Within hybrid DFT (HSE06), an arsenic dopant on an oxygen site (As<sub>O</sub>) in monoclinic hafnium oxide (P2<sub>1</sub>/c, monoclinic) (on the O site with 3 Hf neighbours at a mean 2.08 Å, net spin 0 μB at charge +1 and 1 μB at charge 0) (remark: it has rearranged away from the named sites; one charge is never the lowest (negative U); the host also self-traps holes; such energies were too low in their lab check) is found to have a vertical emission energy for radiative capture of a hole by the defect in charge state 0 of 1.93 eV and a vertical hole photoionization energy of the defect in charge state +1 of 5.38 eV.
A rhodium dopant on a silicon site (Rh<sub>Si</sub>) in beta-silicon nitride (net spin 1 μB at charge 0 and 2 μB at charge -1) was studied in DD-r2SCAN (remark: such values missed their lab check), where its vertical emission energy for radiative capture of an electron by the defect in charge state 0 equals 3.68 eV, its vertical absorption energy for exciting an electron from the defect at charge -1 to the conduction band equals 5.18 eV, its vertical emission energy for radiative capture of a hole by the defect in charge state -1 equals 1.77 eV and its vertical hole photoionization energy of the defect in charge state 0 equals 3.27 eV.
An iridium dopant on a silicon site (Ir<sub>Si</sub>) in alpha-quartz silica (net spin 3 μB at charge 0 and 2 μB at charge -1, in a metastable form at charge -1) was studied in HISS (remark: such values missed their lab check), where its vertical emission energy for radiative capture of an electron by the defect in charge state 0 equals 3.00 eV, its vertical absorption energy for exciting an electron from the defect at charge -1 to the conduction band equals 5.15 eV, its vertical emission energy for radiative capture of a hole by the defect in charge state -1 equals 3.82 eV and its vertical hole photoionization energy of the defect in charge state 0 equals 5.97 eV.
The arsenic interstitial (As<sub>i</sub>) in c-silicon (net spin 0 μB at charge +1 and 1 μB at charge 0) was studied in HISS (remark: such values missed their lab check), where its vertical emission energy for radiative capture of an electron by the defect in charge state +1 equals 0.51 eV, its vertical absorption energy for exciting an electron from the defect at charge 0 to the conduction band equals 1.25 eV, its vertical emission energy for radiative capture of a hole by the defect in charge state 0 equals 0.17 eV and its vertical hole photoionization energy of the defect in charge state +1 equals 0.91 eV.